DFT results

formula  space group  method  result
calcium disulfide  I4/mcm  LDA  hole effective mass m_h* harmonically averaged over directions 0.409 m0; shear modulus (VRH average) 43.50 GPa; polycrystalline Young's modulus (Hill) 107.7 GPa; elastic stiffness c11 118.6 GPa; elastic stiffness c12 74.11 GPa
S6SeTeW4  Cm  optPBE-vdW  electron band mass 0.60 m0